Calculated properties

HSE06 on r2SCAN geometries predicts that a Ga atom (bonded to 4 O; 3.48 Å from the defect) at interstitial H (charge -1; as H on metal; nearest metals In at 1.9 Å, In at 2.2 Å, Ga at 2.6 Å, Ga at 2.6 Å and Zn at 2.8 Å) in amorphous InGaZnO4 (remark: such values missed their lab check; a learned potential made the glass; usually not the lowest form at this charge) has a C_Q (e²qQ/h) of ⁷¹Ga of 15.9 MHz.